With PBEsol on rescaled r²SCAN geometries, we obtain for the V_C–H complex in vanadium carbide (VC) [Fm-3m, #225] (remark: not checked against measurements; run without spin, though r2SCAN would give the crystal moments) a base-10 logarithm of the number of vacancies per host atom needed to bind half of the hydrogen atoms at 100 °C of -25.7, a base-10 logarithm of the number of vacancies per host atom needed to bind half of the hydrogen atoms at 400 °C of -14.2 and a base-10 logarithm of the number of vacancies per host atom needed to bind half of the hydrogen atoms at 800 °C of -8.9.
Calculations on H trapped at a vacancy of N in V2N [P-31m] (the lowest of the inequivalent N sites) with PBEsol on rescaled r²SCAN geometries (remark: not checked against measurements) yield a base-10 logarithm of the number of vacancies per host atom needed to bind half of the hydrogen atoms at 100 °C of -8.7, a base-10 logarithm of the number of vacancies per host atom needed to bind half of the hydrogen atoms at 400 °C of -5.0 and a base-10 logarithm of the number of vacancies per host atom needed to bind half of the hydrogen atoms at 800 °C of -3.3.
Calculations on the V_Si–H complex in titanium disilicide (TiSi₂) [Fddd, #70] with r2SCAN (remark: not checked against measurements) yield a base-10 logarithm of the number of vacancies per host atom needed to bind half of the hydrogen atoms at 100 °C of -10.9, a base-10 logarithm of the number of vacancies per host atom needed to bind half of the hydrogen atoms at 400 °C of -6.1 and a base-10 logarithm of the number of vacancies per host atom needed to bind half of the hydrogen atoms at 800 °C of -3.9.
With PBEsol on rescaled r²SCAN geometries, we obtain for the V_Ir–H complex in iridium monosilicide (IrSi) [Pnma, #62] (remark: not checked against measurements) a base-10 logarithm of the number of vacancies per host atom needed to bind half of the hydrogen atoms at 100 °C of -6.8, a base-10 logarithm of the number of vacancies per host atom needed to bind half of the hydrogen atoms at 400 °C of -3.7 and a base-10 logarithm of the number of vacancies per host atom needed to bind half of the hydrogen atoms at 800 °C of -2.2.
Calculations on H trapped at a vacancy of C in HfC [Fm-3m] with r2SCAN (remark: not checked against measurements) yield a base-10 logarithm of the number of vacancies per host atom needed to bind half of the hydrogen atoms at 100 °C of -25.1, a base-10 logarithm of the number of vacancies per host atom needed to bind half of the hydrogen atoms at 400 °C of -13.9 and a base-10 logarithm of the number of vacancies per host atom needed to bind half of the hydrogen atoms at 800 °C of -8.7.
Calculations on the V_Al–H complex in Ti₂AlC [P6₃/mmc, #194] with PBEsol on rescaled r²SCAN geometries (remark: not checked against measurements) yield a base-10 logarithm of the number of vacancies per host atom needed to bind half of the hydrogen atoms at 100 °C of -9.1, a base-10 logarithm of the number of vacancies per host atom needed to bind half of the hydrogen atoms at 400 °C of -5.1 and a base-10 logarithm of the number of vacancies per host atom needed to bind half of the hydrogen atoms at 800 °C of -3.3.
With RPBE on rescaled r²SCAN geometries, we obtain for the V_W–H complex in ditungsten carbide (W₂C) [P-31m, #162] (remark: not checked against measurements) a base-10 logarithm of the number of vacancies per host atom needed to bind half of the hydrogen atoms at 100 °C of -8.3, a base-10 logarithm of the number of vacancies per host atom needed to bind half of the hydrogen atoms at 400 °C of -4.5 and a base-10 logarithm of the number of vacancies per host atom needed to bind half of the hydrogen atoms at 800 °C of -2.7.
Calculations on H trapped at a vacancy of C in Ta2AlC [P63/mmc] with PBEsol on rescaled r²SCAN geometries (remark: not checked against measurements) yield a base-10 logarithm of the number of vacancies per host atom needed to bind half of the hydrogen atoms at 100 °C of -13.8, a base-10 logarithm of the number of vacancies per host atom needed to bind half of the hydrogen atoms at 400 °C of -7.8 and a base-10 logarithm of the number of vacancies per host atom needed to bind half of the hydrogen atoms at 800 °C of -5.0.
Calculations on the V_Ru–H complex in ruthenium aluminide (RuAl) [Pm-3m, #221] with PBEsol on rescaled r²SCAN geometries (remark: not checked against measurements) yield a base-10 logarithm of the number of vacancies per host atom needed to bind half of the hydrogen atoms at 100 °C of -8.2, a base-10 logarithm of the number of vacancies per host atom needed to bind half of the hydrogen atoms at 400 °C of -4.7 and a base-10 logarithm of the number of vacancies per host atom needed to bind half of the hydrogen atoms at 800 °C of -3.1.
With RPBE on rescaled r²SCAN geometries, we obtain for the V_Sc–H complex in ScAl [Pm-3m, #221] (remark: not checked against measurements) a base-10 logarithm of the number of vacancies per host atom needed to bind half of the hydrogen atoms at 100 °C of -1.7, a base-10 logarithm of the number of vacancies per host atom needed to bind half of the hydrogen atoms at 400 °C of -1.3 and a base-10 logarithm of the number of vacancies per host atom needed to bind half of the hydrogen atoms at 800 °C of -1.1.
With r2SCAN, we obtain for the V_Ta–H complex in tantalum diboride (TaB₂) [P6/mmm, #191] (remark: not checked against measurements; the real crystal is probably full of vacancies, unlike this ideal one) a base-10 logarithm of the number of vacancies per host atom needed to bind half of the hydrogen atoms at 100 °C of -16.3, a base-10 logarithm of the number of vacancies per host atom needed to bind half of the hydrogen atoms at 400 °C of -9.5 and a base-10 logarithm of the number of vacancies per host atom needed to bind half of the hydrogen atoms at 800 °C of -6.4.
Calculations on the V_Si–H complex in trimolybdenum silicide (Mo₃Si) [Pm-3n, #223] with RPBE on rescaled r²SCAN geometries (remark: not checked against measurements) yield a base-10 logarithm of the number of vacancies per host atom needed to bind half of the hydrogen atoms at 100 °C of -19.6, a base-10 logarithm of the number of vacancies per host atom needed to bind half of the hydrogen atoms at 400 °C of -11.2 and a base-10 logarithm of the number of vacancies per host atom needed to bind half of the hydrogen atoms at 800 °C of -7.3.
Calculations on the V_Al–H complex in vanadium aluminum carbide (V₂AlC) [P6₃/mmc, #194] with PBEsol on rescaled r²SCAN geometries (remark: not checked against measurements) yield a base-10 logarithm of the number of vacancies per host atom needed to bind half of the hydrogen atoms at 100 °C of -14.0, a base-10 logarithm of the number of vacancies per host atom needed to bind half of the hydrogen atoms at 400 °C of -7.9 and a base-10 logarithm of the number of vacancies per host atom needed to bind half of the hydrogen atoms at 800 °C of -5.1.
With r²SCAN+rVV10 on rescaled r²SCAN geometries, we obtain for H trapped at a vacancy of Al in TiAl3 [I4/mmm] (the lowest of the inequivalent Al sites) (remark: not checked against measurements) a base-10 logarithm of the number of vacancies per host atom needed to bind half of the hydrogen atoms at 100 °C of -8.8, a base-10 logarithm of the number of vacancies per host atom needed to bind half of the hydrogen atoms at 400 °C of -5.5 and a base-10 logarithm of the number of vacancies per host atom needed to bind half of the hydrogen atoms at 800 °C of -3.9.